Computed values

With HSE06 on r2SCAN geometries, we obtain for a Ga atom (bonded to 4 O at 1.78 to 1.87 Å) in amorphous InGaZnO_x (In/Ga/Zn molar ratio 3/2/1) (melt-quench model no. 8, without defects) (remark: such values missed their lab check; a learned potential made the glass) a ⁷¹Ga QCC (C_Q) of -15.9 MHz.
With PBEsol on HSE06 geometries, we obtain for S on C's site next to vanadium (V, which isn't a vacancy) on Si's site in 4H-SiC in P63mc (4H polytype, charge +2, spin 1/2, on the quasi-cubic site of C and the quasi-cubic site of Si, about Cs symmetry, nucleus: C with 3 Si at 1.87 to 1.92 Å and 1 V at 1.88 Å, 1.88 Å from the atom with the most spin) an isotropic ¹³C hyperfine coupling constant of -11.6 MHz, a ¹³C anisotropic hyperfine parameter b (A∥ = a + 2b) of -1.43 MHz and a Voronoi atomic spin population ρ of -0.028 electrons.
Calculations on the gas-phase protolysis ReCl5 + HI → ReCl4I + HCl with ωB97M-V//ωB97X-D3(BJ) (remark: this method missed its lab check on transition metals' reaction enthalpies; strong spin-orbit coupling is left out) yield an enthalpy of reaction at 298 K of -11.2 kJ/mol, a molar Gibbs energy change on reaction at 100 °C and a pressure of 1 bar of -13.3 kJ/mol, a molar Gibbs energy change on reaction at 200 °C and a pressure of 1 bar of -13.7 kJ/mol, a molar Gibbs energy change on reaction at 300 °C and a pressure of 1 bar of -14.0 kJ/mol and a molar Gibbs energy change on reaction at 400 °C and a pressure of 1 bar of -14.2 kJ/mol.
With LDA on r2SCAN+rVV10 geometries, we obtain for a ferroelectric o-phase (Pca21) ZrO2 (001) layer between two grounded Ti-terminated TiN (111) contacts (8 cation planes thick, rock-salt TiN strained to fit the film, abrupt single-domain model, polarization counted from cubic fluorite, with 1/2 O removed and 1/2 F added for each outermost cation at its top interface) (remark: not checked against measurements) an energy difference between the two polarisation directions (upward minus downward) of -0.16 J m-2.
With RPBE//rev-vdW-DF2, we obtain for the reaction AlCl3* → AlCl2* + Cl* on Al/Ni-terminated NiAl(110) precovered with 1.2 iPr-dad per nm² (1.64 nm² cell, iPr-dad: 1,4-diisopropyl-1,4-diazabutadiene) (remark: the clean surface's cell may differ in width) a transition-state energy relative to that on the clean surface, both referenced to the gas phase of 0.01 eV.
With r2SCAN+rVV10, we obtain for the band of the antisymmetric Si-C stretch of CH3 bonded to Si (mixed with the rock of CH3 bonded to Si; 2 modes per cell) at the reacting site before the step O-SiMe3* + AlCl3 → O-AlCl2* + SiMe3Cl (earlier: SiMe3(NMe2) binds at O-H and loses NMe2 as HNMe2) on Q³ α-cristobalite SiO2(101) surface (4.9 SiOH nm⁻²) (supercell cross-section 1.6 nm²) (remark: such values missed their lab check in r2SCAN+rVV10; less sure, as it couples to atoms that were held) an intensity-weighted mean harmonic frequency of 691 cm⁻¹ and a harmonic freq. (deuterated, H → D) of 555 cm⁻¹.
Calculations on the aqueous equilibrium [Fe(C2H4NO2)(H2O)4]⁺ + C2H4NO2⁻ ⇌ [Fe(C2H4NO2)2(H2O)2] + 2 H2O (ligand, in any protonation state: glycinate) with r2SCAN-D4/SMD//B3LYP-D4 with no outer waters (remark: the same calculation in ωB97M-V/SMD missed its lab check; the method's mean absolute error on like measurements is 10.1 log units) yield a lg K for complex formation at 25 °C of 10.0.
With LC-ωPBE-D3(BJ)/SMD//B3LYP-D4, we obtain for the silicon nitride wet-etch step in which aqueous H3O⁺ breaks the Si-N bond of the model cluster Si(OH)3-NHSiH3 by acid hydrolysis (with 1 more explicit water and 1 M etchant, adduct-forming associative path) (remark: this method missed its lab check; with so few waters the barrier may be far off; ωB97M-V's Si-N barriers are far below those from measured etch rates) a ΔG‡(25 °C, largest rise from reactants or any earlier minimum) of 26.3 kJ/mol and a base-10 logarithm of the per-bond Eyring rate in s⁻¹ at 25 °C and an etchant concentration of 1 mol L⁻¹ of 8.2.